Task: estimate the r²SCAN result for Cu-site Ni (Ni_Cu) in V₄AuCuC₂ (#187) (1-in-4 replacement).
Answer: a-axis length 2.896 Å, c lattice constant 12.98 Å, mean distance between the dopant and its 12 nearest neighbours 2.762 Å and atomic volume change ΔΩ/Ω_0 -0.568 %

Q: What does TASK give for the SrCaMgP₂ (010) surface (#36) (8.2 Å thick film)?
A: The ionization potential is 2.59 eV.

Q: What does HSE give for the W₂MoVO₈ (010) surface (#35) (6.8 Å thick film)?
A: The highest spin moment of any atom is 1.534 Bohr magnetons.

Task: estimate the vdW-DF-cx result for the LaHfNbN₃ (100) surface (#11) (16.7 Å thick film).
Answer: vacuum work function 3.36 eV

Q: What does HSE give for a 2D form of TeSe₂?
A: The ionization potential is 6.01 eV.

Task: estimate the HSE result for Ni-site Co (CoNi) in Zr₄FeNi (#97) (1-in-4 replacement).
Answer: energy of substitution 0.50 eV

Q: What does r2SCAN+rVV10 give for the Sc₂Mn₂CSi₂ (100) surface (#139) (5.7 Å thick film) (remark: doubtful)?
A: The vacuum work function is 3.89 eV.

Task: estimate the MACE-MPA-0 (machine-learned potential) result for Hf3AlP (Cmcm).
Answer: formation enthalpy -0.66 eV/atom

Task: estimate the r2SCAN+rVV10 result for Cr-site Mg (MgCr) in InCrO₂ (#166) (1-in-7 replacement) (remark: doubtful: the moment doesn't fit the electron count, so bands are partly filled on this k-mesh).
Answer: M_tot per cell 17.33 Bohr magnetons and highest spin moment of any atom 2.512 Bohr magnetons

Q: What does GGA-PBEsol give for Ti₅Mo₂C₇ (#166)?
A: The bulk modulus B is 293 GPa.

Task: estimate the GGA-PBEsol result for the PdNi₃ (110) surface (#123) (3.6 Å thick film).
Answer: magnetic moment 0.62 μ_B/atom

Q: What does optB88-vdW give for a neutral Ga vacancy in NbZn2Ga (P4/mmm) (32-atom cell, from the pure elements) (remark: doubtful: it includes the strain energy of another functional's geometry)?
A: The E_form is 1.47 eV.